## ordered TiS0.8Se1.2 [Cm], Cm order with 47% unlike pairs
SevenNet-l3i5 (machine-learned potential) results
remark: doubtful: it includes the strain energy of another functional's geometry
energy relative to the C2/m order with 53% unlike pairs: -5.477 meV/atom